Calculated properties

When interstitial H next to interstitial N in 4H-SiC (P63mc) (net spin 1 μB at charge +1 and 0 μB at charge 0) is calculated with HISS (remark: this method missed its lab check), the E(1+/0) - E_VBM is 0.80 eV and the E_CBM - E(1+/0) is 2.88 eV.
When interstitial F in AlSb (F-43m) is calculated with DD-RSH-CAM (remark: a lower state may be missing; spin-orbit coupling matters here, and is left out; this method missed its lab check), the E(1+/1-) - E_VBM is 0.28 eV and the E_CBM - E(1+/1-) is 1.51 eV.
We ran r²SCAN+rVV10 on r²SCAN geometries on an interstitial Ru atom in amorphous hydrogenated silicon carbonitride, a-SiCN:H, containing 39 at.% H (energetically preferred site of each cell, arithmetic mean over cells) (remark: not checked against measurements; the glass is a bond-switching model) and found that its E(2+/1+) - E_VBM is 0.56 eV, its E(1+/0) - E_VBM is 0.94 eV and its E(0/1-) - E_VBM is 2.67 eV.
When Hᵢ in baddeleyite (zirconium dioxide) (net magnetization 1 μB (q = 0), 0 μB (q = -1), metastable geometry for q = 0) is calculated with DFT-HSE06 (remark: one charge is never the lowest (negative U)), the E(0/1-) - E_VBM is 2.56 eV and the E_CBM - E(0/1-) is 2.73 eV.
When interstitial Al in alpha-TeO2 (P41212) is calculated with r²SCAN with HSE06 band edges (remark: a lower state may be missing; the host's gap may be too narrow; the carriers probably lie mostly on the host's atoms), the E(3+/1+) - E_VBM is 2.25 eV and the E_CBM - E(3+/1+) is 1.91 eV.
We ran r²SCAN+rVV10 on r²SCAN geometries on an Ru atom inserted into amorphous Ta₂O₅ (energetically preferred site of each cell, arithmetic mean over cells) (remark: not checked against measurements; a learned potential made the glass) and found that its E(4+/3+) - E_VBM is 1.44 eV, its E(3+/2+) - E_VBM is 2.01 eV, its E(2+/1+) - E_VBM is 2.48 eV and its E(1+/0) - E_VBM is 2.60 eV.
We ran DD-r²SCAN on Sn_Si in sinoite (disilicon dinitride oxide) (spin magnetic moments of 0 and 1 μB in charge states 0 and -1, respectively) (remark: one charge is never the lowest (negative U)) and found that its E(0/1-) - E_VBM is 6.02 eV and its E_CBM - E(0/1-) is 2.02 eV.
When Siᵢ in GeAsSe (Pnna, orthorhombic) is calculated with DD-RSH-CAM (remark: a lower state may be missing; the guest may have taken a host atom's site; this method missed its lab check), the E(1+/0) - E_VBM is 1.17 eV and the E_CBM - E(1+/0) is 1.31 eV.
When P on S's site beside a vacancy of S across the layer in free-standing monolayer 2H-MoS2 is calculated with r²SCAN+rVV10 (remark: such values missed their lab check), the E(1+/0) - E_VBM is 0.05 eV, the E_CBM - E(1+/0) is 1.72 eV, the ε(+1/0) vs. vacuum is -6.11 eV, the E(0/1-) - E_VBM is 0.96 eV, the E_CBM - E(0/1-) is 0.81 eV and the ε(0/-1) vs. vacuum is -5.20 eV.
When P_Pb in tetragonal PTO is calculated with r²SCAN with HSE06 band edges + a polaron self-interaction correction (remark: the host's gap is unsure; this method missed its lab check), the E(1+/0) - E_VBM is 2.81 eV and the E_CBM - E(1+/0) is 0.24 eV.
When Hg_Si in β-silicon nitride (ground-state configuration in each charge state) is calculated with DFT-HSE06 (remark: not checked against measurements), the E(0/1-) - E_VBM is 0.88 eV, the pressure coefficient of the energy separation from the VBM up to the (0/-1) level is -3 meV/GPa and the d[EC − ε(0/-1)]/dP is 17 meV/GPa.
When Cuᵢ in anatase titania (I4₁/amd, tetragonal) is calculated with G0W0 from r²SCAN + r²SCAN relaxation energies (remark: a lower state may be missing; less sure for a partly filled d or f shell; the host's gap is unsure; a doubtful quasiparticle; not converged with the cell's size; not checked against measurements), the E(2+/1+) - E_VBM is 2.96 eV.